DFT results

Q: What does ωB97M-V//ωB97X-D3(BJ) give for the PbO + Cl⁺ + 2e⁻ channel in the electron ionization of gas-phase PbOCl (remark: not checked against measurements; unsure, as CCSD(T) disagrees)?
A: The minimum energy thermochemically required for the reaction at 0 K is 15.04 eV.

Q: What does B2GP-PLYP-D3(BJ)//ωB97X-D3(BJ) give for the gas-phase dissociative electron attachment e⁻ + HfHCl2 → HfHCl + Cl⁻ (remark: not checked against measurements)?
A: The minimum energy thermochemically required for the reaction at 0 K is 1.93 eV.